First-principles data

MnCd2Te3 (space group P3m1)
functional: r2SCAN+rVV10
maximum local magnetic moment: 4.39 μB
μ_0M_s: 0.00 T
energy advantage of parallel spin alignment over the best alternative arrangement: -44 meV per magnetic atom

Fe6Co (space group R-3m)
functional: r2SCAN
maximum local magnetic moment: 2.88 μB
μ_0M_s: 2.53 T
modulus of the electron spin polarization P(EF): 60 %
energy advantage of parallel spin alignment over the best alternative arrangement: 160 meV per magnetic atom

h-ferroferric oxide (space group Cmcm)
functional: r2SCAN+U
maximum local magnetic moment: 3.89 μB
μ_0M_s: 0.00 T
energy advantage of parallel spin alignment over the best alternative arrangement: -106 meV per magnetic atom
experimental value: Fe3O4 (Fd-3m): ordered moment = 3.82 μB (for Fe, A site, polarized neutron diffraction); Fe3O4 (inverse spinel, Fd-3m): saturation magnetisation = 0.603 T (saturation)

TaMoO4 (space group Cmmm)
functional: r2SCAN
maximum local magnetic moment: 1.57 μB
μ_0M_s: 0.00 T
energy advantage of parallel spin alignment over the best alternative arrangement: -146 meV per magnetic atom